Simulation summary

With PET-MAD-S 1.6 (machine-learned potential), we obtain for Au2CdSiS4 (Pmn21) a formation energy of -0.5 eV/atom.